[r2SCAN+rVV10] Ga2SbAs [I-42d]: density = 5.51 g/cm³, energy above competing phases = 17 meV/atom, cohesive energy = 3.29 eV/atom
[r2SCAN+rVV10] Ca2MgZn3 [R-3m]: density = 3.92 g/cm³, energy above competing phases = 52 meV/atom, cohesive energy = 2.09 eV/atom, states at Fermi level = 0.57 per eV per atom
[r2SCAN] Mn4FeC2 [C2]: density = 6.97 g/cm³, energy above competing phases = 104 meV/atom, cohesive energy = 4.65 eV/atom, states at Fermi level = 0.50 per eV per atom
[r2SCAN] Ac4AsTe3 [Cmmm]: density = 7.73 g/cm³, energy above competing phases = 2 meV/atom, cohesive energy = 4.78 eV/atom, states at Fermi level = 0.48 per eV per atom
[r2SCAN] Tl2PbZrSe4 [C2/c]: density = 7.38 g/cm³, energy above competing phases = -9 meV/atom, cohesive energy = 3.83 eV/atom
[r2SCAN] Hf5TiN6 [P-3m1]: density = 12.44 g/cm³, energy above competing phases = 134 meV/atom, cohesive energy = 7.27 eV/atom, states at Fermi level = 0.25 per eV per atom
[r2SCAN] Ti4GeC3 [P63/mmc]: density = 5.31 g/cm³, energy above competing phases = -3 meV/atom, cohesive energy = 6.64 eV/atom, states at Fermi level = 0.30 per eV per atom
[r2SCAN] Ca2Zn5Si [Amm2]: density = 4.63 g/cm³, energy above competing phases = 46 meV/atom, cohesive energy = 2.35 eV/atom, states at Fermi level = 0.44 per eV per atom
[r2SCAN] TiTaCu2 [P4/nmm]: density = 10.14 g/cm³, energy above competing phases = 91 meV/atom, cohesive energy = 5.12 eV/atom, states at Fermi level = 0.72 per eV per atom
[PBEsol] monoclinic Nb6C5 [C2/m]: density = 7.80 g/cm³, energy above competing phases = -67 meV/atom, states at Fermi level = 0.36 per eV per atom
[r2SCAN+rVV10] PmAgGa3 [I-4m2]: density = 7.96 g/cm³, energy above competing phases = -28 meV/atom, states at Fermi level = 0.22 per eV per atom
[r2SCAN] Bi4Ge3O12 [I-43d]: density = 7.06 g/cm³, energy above competing phases = -25 meV/atom, cohesive energy = 4.49 eV/atom [observed: density = 7.13 g/cm³ (cubic)]
[r2SCAN+rVV10] MgAl2Po4 [P-3m1]: density = 6.42 g/cm³, energy above competing phases = 45 meV/atom, cohesive energy = 3.10 eV/atom
[r2SCAN] BaGa2Si2O8 [C2/c]: density = 3.99 g/cm³, energy above competing phases = 10 meV/atom, cohesive energy = 5.84 eV/atom
[r2SCAN] TiP-type ZrAs: density = 6.73 g/cm³, energy above competing phases = -221 meV/atom, cohesive energy = 5.61 eV/atom, states at Fermi level = 0.34 per eV per atom
[r2SCAN+U] Ni8CrRh15O32 [Cm]: density = 6.97 g/cm³, energy above competing phases = 47 meV/atom
[r2SCAN] Zr6ZnN [R-3]: density = 6.56 g/cm³, energy above competing phases = 142 meV/atom, cohesive energy = 5.54 eV/atom, states at Fermi level = 0.74 per eV per atom
[r2SCAN] Pt3SnBi5 [P2/m]: density = 12.30 g/cm³, energy above competing phases = 13 meV/atom, cohesive energy = 3.83 eV/atom, states at Fermi level = 0.31 per eV per atom
[r2SCAN] Cd2GeS4 [I-42m]: density = 3.98 g/cm³, energy above competing phases = -4 meV/atom, cohesive energy = 3.17 eV/atom
[r2SCAN] CdGeO3 ilmenite [R-3]: density = 6.82 g/cm³, energy above competing phases = 9 meV/atom, cohesive energy = 4.30 eV/atom [observed: CdGeO3 (diopside type, C2/c): density = 5.7 g/cm³ (direct density measurement)]
[r2SCAN+rVV10] Re4As6Se3 [R3m]: density = 9.53 g/cm³, energy above competing phases = -17 meV/atom, cohesive energy = 4.74 eV/atom
[r2SCAN] KZnSb [P6_3/mmc]: density = 4.02 g/cm³, energy above competing phases = -107 meV/atom, cohesive energy = 2.15 eV/atom
[r2SCAN] Ce3Zn4Si4 [Immm]: density = 6.06 g/cm³, energy above competing phases = 9 meV/atom, cohesive energy = 3.91 eV/atom, states at Fermi level = 0.47 per eV per atom
[r2SCAN] Sr2Ir3O8 [R-3m]: density = 7.99 g/cm³, energy above competing phases = 46 meV/atom, cohesive energy = 5.26 eV/atom, states at Fermi level = 0.38 per eV per atom